Computed values

Compound  Space group  Functional  Volume-normalized absorption cross section of a small nanosphere in water (400–700 nm) [μm²/μm³]  Volume-normalized absorption cross section of a small nanosphere in water (700–1350 nm) [μm²/μm³]
hexagonal close-packed Ni  -  DFT-r2SCAN  14  3.4
Co2 Si2 Sm1  I4/mmm, #139  DFT-r2SCAN  17  7.8
Ni1 Sc2 Si1  P21/m, #11  DFT-r2SCAN  19  4.9
Hf1 Sc2 Zr6  C2/m, #12  DFT-r2SCAN  15  4.7